First-principles data

| Formula | Space group | System | Method | Remark | Electron affinity [eV] | lab value |
|---|---|---|---|---|---|---|
| Ga2AlAsSb2 | - | (010) film, about 9 Å thick ({100} on the underlying tetragonal axes) | PW91 | - | 3.95 | - |
| InSbTe3 | - | two-dimensional (2D) nanosheet | r2SCAN meta-GGA | doubtful | 4.49 | - |
| WMo3S4Te4 | - | two-dimensional (2D) nanosheet | DFT (PBEsol) | doubtful | 4.83 | - |
| ZnGeN2 | R3m, No. 160 | (11-20) face, d_slab = 4.8 Å | DFT-LDA | - | 5.32 | - |
| ordered Ga0.4Al0.6As | Cm, No. 8 | (11-20) face, d_slab = 4.0 Å | DFT (PBEsol) | - | 3.78 | - |
| Ga2InAsSb2 | P3m1, No. 156 | (11-20) face, d_slab = 6.6 Å | DFT (PBE) | - | 4.43 | - |
| In4Te2SeS | Pm, No. 6 | two-dimensional (2D) nanosheet, layer count 1 | HSE06@PBE | - | 3.96 | - |
| SrMgSeTe | R3m | (11-20) surface, 6.5 Å film | DFT (PBE) | - | 2.51 | - |
| BiSbSe3 | R3m, No. 160 | two-dimensional (2D) nanosheet, 2 layers thick | DFT-LDA | - | 5.21 | - |
| Sc4O3Se2S | C2, No. 5 | (100) face, d_slab = 17.5 Å | r2SCAN+D3(BJ) | doubtful: the cells may differ in a second way, such as a distortion that only some of them made, so their differences needn't come from the stated change | 3.13 | - |
| BAs | P63/mmc, No. 194 | two-dimensional (2D) nanosheet, 3 layers thick | rev-vdW-DF2 | - | 5.02 | - |
| zinc-blende InSb | F-43m | (110) surface, 13.8 Å film | HSE06 hybrid DFT | - | 3.80 | electron affinity = 4.59 eV (single crystal, (110) face, photoelectric threshold minus gap) |